trigonal K₃V₅O₁₄ (potassium pentavanadate) [No. 157]
functional: r²SCAN
second-order elastic constant C11: 139 GPa
second-order elastic constant C12: 74.7 GPa
second-order elastic constant C13: 22.8 GPa
second-order elastic constant C33: 27.0 GPa
second-order elastic constant C44: 13.9 GPa
second-order elastic constant C15: 0.3 GPa

triclinic C₇H₁₄N₄O₅S [No. 1]
functional: r2SCAN+rVV10
bulk modulus B: 25 GPa

orthorhombic Rh₅CuAl₆ [No. 71]
functional: r²SCAN
EFG Vzz (Cu): -0.46 ×10²¹ V/m²
Cu-site field-gradient asymmetry parameter: 0.75
Cu quadrupolar coupling magnitude: 2.43 MHz
position of the highest-frequency peak in the copper NQR spectrum: 1.32 MHz

orthorhombic Sr₃Pt₄Sb₄ [No. 71]
functional: r2SCAN+rVV10
density of states at the Fermi energy including spin-orbit interaction: 0.46 per eV per atom

monoclinic K₃In₂I₅ [No. 12]
functional: r2SCAN+rVV10
b-axis hole effective mass: 0.68 m₀
effective mass of holes at 19° to the a-axis: 1.4 m₀
hole effective mass at 19° from the normal to the ab plane: 2.8 m₀

orthorhombic Mg(NH₃)₂Cl₂ (magnesium chloride diammoniate) [No. 74]
functional: r2SCAN+rVV10 shifted to the HSE06 gap
RI (long-wavelength limit): 1.62
clamped-ion dielectric permittivity ε(∞): 2.62
refractive index at 589 nm: 1.64
long-wavelength birefringence: 0.038
birefringence Δn at 589 nm: 0.038
νd: 57

triclinic Mn₂FeRuN₄ [No. 1]
functional: r²SCAN
formation enthalpy: -0.17 eV atom⁻¹

monoclinic Na₄LiCl₅ [No. 12]
functional: r²SCAN
energy above the convex hull: 11 meV atom⁻¹
cohesive energy per atom: 3.32 eV atom⁻¹
volumetric mass density: 2.18 g/cm³

cubic ScRuPtGa [No. 216]
functional: r²SCAN
absorptive part of the interband relative permittivity at 0.5 eV: 44
absorptive part of the interband relative permittivity at 0.75 eV: 44
absorptive part of the interband relative permittivity at 1 eV: 40
absorptive part of the interband relative permittivity at 1.25 eV: 32
absorptive part of the interband relative permittivity at 1.5 eV: 27
absorptive part of the interband relative permittivity at 2 eV: 16

triclinic Na₃Gd(PO₄)₂ [No. 2]
functional: r²SCAN
EFG Vzz (Gd): -10.6 ×10²¹ V/m²
Gd-site field-gradient asymmetry parameter: 0.88
Gd quadrupolar coupling magnitude: 326 MHz
position of the highest-frequency peak in the gadolinium NQR spectrum: 183 MHz

monoclinic Ca₃ReO₆ [No. 14]
functional: r²SCAN
Re-site μ_spin magnitude (incl. SOC): 0.39 Bohr magnetons

orthorhombic CrRh₅Ga₄ [No. 47]
functional: r²SCAN
partial DOS of Cr 3d states at EF per eV and Cr atom: 1.14
partial DOS of Rh 4d states at EF per eV and Rh atom: 0.49
partial DOS of Ga 4s states at EF per eV and Ga atom: 0.028
partial DOS of Ga 4p states at EF per eV and Ga atom: 0.089

YTiCo [P4/nmm]
functional: r²SCAN
reflectance trough wavelength: 530 nm
R at the reflectance dip: 43 %

YHf2Ru3 [P4/mmm]
functional: r²SCAN
EFG Vzz (Y): -3.01 ×10²¹ V/m²
Y-site field-gradient asymmetry parameter: 0.00
EFG Vzz (Hf): 1.56 ×10²¹ V/m²
Hf-site field-gradient asymmetry parameter: 0.00
Hf quadrupolar coupling magnitude: 127 MHz
position of the highest-frequency peak in the hafnium NQR spectrum: 27.3 MHz

tetragonal Zr₂Ru₅SiB₂ [No. 127]
functional: r²SCAN
volume: 13.1 Å³/atom

Na4Au2BiP [Amm2]
functional: r2SCAN shifted to the HSE06 gap + spin-orbit coupling
refractive index at 589 nm for light polarized along a: 2.58
refractive index at 589 nm for light polarized along b: 3.25
index of refraction for c-polarized light (589 nm): 4.46

trigonal Cs₃Rb(SeO₃)₂ [No. 164]
functional: r2SCAN+rVV10
nearest-neighbour Se–O distance: 1.70 Å
nearest-neighbour Rb–O distance: 2.78 Å
nearest-neighbour Cs–O distance: 3.07 Å

trigonal BaSrZn₂In₂ [No. 164]
functional: r²SCAN
400–700 nm absorption cross section per volume of a sphere in water in the small-particle limit: 23 μm²/μm³
700–1350 nm absorption cross section per volume of a sphere in water in the small-particle limit: 5.1 μm²/μm³

triclinic Ba₂MgFe₂B₂P₄O₁₈ [No. 2]
functional: r2SCAN+U
P 3p electron count per atom (filled states): 1.1
occupied P 3p band center relative to the valence band maximum: -7.16 eV
O 2p electron count per atom (filled states): 5.0
occupied O 2p band center relative to the valence band maximum: -4.78 eV

triclinic Ba₂Cu₂GaF₁₂ [No. 2]
functional: r²SCAN
B/G: 2.23
longitudinal speed of sound: 4.51 km s⁻¹
transverse wave speed cT: 2.39 km s⁻¹
average sound velocity: 2.67 km s⁻¹
Debye temperature: 337 K
minimal lattice thermal conductivity (k_min): 0.93 W/(m K)

orthorhombic CaPdAl [No. 57]
functional: r²SCAN
EFG Vzz (Ca): -2.54 ×10²¹ V/m²
Ca-site field-gradient asymmetry parameter: 0.45
Ca quadrupolar coupling magnitude: 2.51 MHz
position of the highest-frequency peak in the calcium NQR spectrum: 0.527 MHz
EFG Vzz (Al): -2.20 ×10²¹ V/m²
Al-site field-gradient asymmetry parameter: 0.46

orthorhombic Zr₂Rh₂Al [No. 71]
functional: r²SCAN
CIELAB lightness: 74
CIE a*: 7
CIELAB b*: 1
CIELAB chroma: 7

hexagonal Sc₃AgAl₃Ge₂ [No. 189]
functional: r²SCAN
nearest-neighbour Al–Ge distance: 2.61 Å
nearest-neighbour Ag–Al distance: 2.63 Å
nearest-neighbour Sc–Ag distance: 2.82 Å

tetragonal NiIr₃ [No. 123]
functional: r²SCAN
CIELAB lightness: 89
CIE a*: -1
CIELAB b*: 2
CIELAB chroma: 2

triclinic RbLuP₂S₆ [No. 2]
functional: r2SCAN + spin-orbit coupling
energy separation of the spin-split valence bands: 0.00 meV
spin-splitting coefficient αVB: 0.00 eV Å
spin-splitting energy ΔE (CB): 0.00 meV
linear spin-splitting coefficient of the conduction band: 0.00 eV Å

Zr3In [Pm-3n]
functional: r²SCAN
remark: metallic, and in good metals electrons carry most of the heat
electronic part of the thermal conductivity at 300 K derived from the electrical resistivity via the W–F law: 12 W/(m K)
B/G: 1.88
longitudinal speed of sound: 4.91 km s⁻¹
transverse wave speed cT: 2.74 km s⁻¹
average sound velocity: 3.05 km s⁻¹
Debye temperature: 322 K
minimal lattice thermal conductivity (k_min): 0.73 W/(m K)

cubic BaSr₃Ag₄ [No. 229]
functional: r²SCAN
absorptive part of the interband relative permittivity at 3 eV: 6.7
absorptive part of the interband relative permittivity at 5 eV: 3.4

orthorhombic NiPd₆Al [No. 65]
functional: r²SCAN
total magnetic moment per atom: 0.00 μ_B/atom

cubic Ca₃Co₄P₄ [No. 217]
functional: r²SCAN
average Bader volume of Ca: 12.7 Å^3
average Bader volume of Co: 12.2 Å^3
average Bader volume of P: 20.5 Å^3

delafossite-type CuNbN₂
functional: r²SCAN
electron DOS effective mass: 0.92 m₀
effective DOS Nc (T = 300 K): 2.2e+19 cm^-3
energy of the next conduction band above the lowest one: 2.17 eV
mh*: 0.32 m₀
valence-band density-of-states effective mass: 0.51 m₀
VB effective density of states at 300 K: 9.2e+18 cm^-3

rhombohedral BaMg₂V₂O₈ [No. 148]
functional: r²SCAN
me* (∥ ab): 5.8 m₀
c-axis electron effective mass: 14 m₀

C18H14BrN [P1]
functional: r2SCAN+rVV10
C 2p electron count per atom (filled states): 2.8
occupied C 2p band center relative to the valence band maximum: -4.83 eV
H 1s electron count per atom (filled states): 0.7
occupied H 1s band center relative to the valence band maximum: -5.92 eV
N 2p electron count per atom (filled states): 3.5
occupied N 2p band center relative to the valence band maximum: -3.56 eV